DFT results

α-cristobalite SiO2(101) with 4.9 single silanols per nm², reaction O-AlMe2* + H2 → O-AlHMe* + CH4 (co-reactant's ligand exchange; following O-H* + AlMe3 → O-AlMe2* + CH4; the grafted Al is bonded to one O and one OH of the surface), 1.63 nm² cell by RPBE//r2SCAN+rVV10 (remark: not checked against measurements) => initial-state adsorption energy ΔE_ads (negative if energetically favourable) 0.03 eV, ΔE_rxn (separated reactants → separated products) -0.43 eV, reaction energy from separated reactants to separated products at the most favorable site found -0.57 eV, reaction energy ΔEr before product desorption, referenced to the separated reactants 0.19 eV